When the polar Pca2₁ phase of Hf$_{0.5}$Zr$_{0.5}$O$_{2}$ with 6.25 cat.% Sc and compensating vacancies on 1.56% of O sites ((001) film, ε$_{xx}$ = ε$_{yy}$ = +3%, single SQS cell (Hf$_{15}$Zr$_{15}$Sc$_{2}$O$_{63}$)) is calculated with r2SCAN+rVV10, the ⟨Z*⟩ of Sc is 3.92 e, the ⟨Z*⟩ of Hf is 5.21 e, the ⟨Z*⟩ of Zr is 5.29 e and the ⟨Z*⟩ of O is -2.62 e. We ran r2SCAN+rVV10 on HfO$_{2}$ with the monoclinic P21/c structure, Sc acceptors on 6.25% of the cation sublattice, O-site vacancies (1.56%) providing charge compensation (unstressed, disorder represented by a single Hf$_{30}$Sc$_{2}$O$_{63}$ quasirandom cell) and found that its ⟨Z*⟩ of Sc is 3.86 e, its ⟨Z*⟩ of Hf is 5.11 e and its ⟨Z*⟩ of O is -2.56 e. We ran r2SCAN+rVV10 on polar orthorhombic (Pca21) Hf0.25Zr0.75O2 with Sc on 6.25% of the cation sites and compensating vacancies on 1.56% of the O sites (stress-free, one quasi-random Zr23Hf7Sc2O63 cell) and found that its ⟨Z*⟩ of Sc is 3.94 e, its ⟨Z*⟩ of Zr is 5.33 e, its ⟨Z*⟩ of Hf is 5.22 e and its ⟨Z*⟩ of O is -2.65 e. When baddeleyite-type (P21/c) ZrO$_{2}$ with Sc substituting 6.25% of the cations, dopant-compensating vacancies on 1.56% of the O sites and additional uncompensated vacancies on 1.56% of the O sites (unstressed, disorder represented by a single Zr$_{30}$Sc$_{2}$O$_{62}$ quasirandom cell) is calculated with r2SCAN+rVV10, the ⟨Z*⟩ of Sc is 3.97 e, the ⟨Z*⟩ of Zr is 5.21 e and the ⟨Z*⟩ of O is -2.65 e. When HfO$_{2}$ with the monoclinic P21/c structure, Sc acceptors on 6.25% of the cation sublattice, O-site vacancies (1.56%) providing charge compensation (coherent with the (001) plane of the polar phase at +1% biaxial strain, in its own most stable orientation, one SQS supercell (Hf$_{30}$Sc$_{2}$O$_{63}$)) is calculated with r2SCAN+rVV10, the ⟨Z*⟩ of Sc is 3.85 e, the ⟨Z*⟩ of Hf is 5.10 e and the ⟨Z*⟩ of O is -2.55 e. We ran r2SCAN+rVV10 on the polar Pca2₁ phase of Hf$_{0.5}$Zr$_{0.5}$O$_{2}$ with 12.5 cat.% Sc and compensating vacancies on 3.12% of O sites ((111) film, ε$_{xx}$ = ε$_{yy}$ = +2%, single SQS cell (Hf$_{14}$Zr$_{14}$Sc$_{4}$O$_{62}$)) (remark: the polar phase is strongly distorted) and found that its ⟨Z*⟩ of Sc is 3.93 e, its ⟨Z*⟩ of Hf is 5.18 e, its ⟨Z*⟩ of Zr is 5.28 e and its ⟨Z*⟩ of O is -2.62 e.